Simulation summary

We ran crystal optics for second-harmonic generation (r²SCAN's bands, shifted to HSE06's gap) on Al1 Na1 S2 in I-42d, tetragonal (wavelength: 2090) and found that its birefringence at 2090 nm is 0.005.